Pd8AuAs2 (space group C2/m) by DFT-r2SCAN → number of 4p electrons per arsenic atom in filled states 3.3, E_F-referenced center of mass of the occupied As 4p partial DOS -5.22 eV
tetragonal Sc2Rh4Ir2C (space group I4/mmm) by DFT-r2SCAN → number of 3d electrons per scandium atom in filled states 1.8, E_F-referenced center of mass of the occupied Sc 3d partial DOS -2.62 eV, number of 4d electrons per rhodium atom in filled states 8.2, E_F-referenced center of mass of the occupied Rh 4d partial DOS -2.85 eV, number of 5d electrons per iridium atom in filled states 7.8, E_F-referenced center of mass of the occupied Ir 5d partial DOS -3.05 eV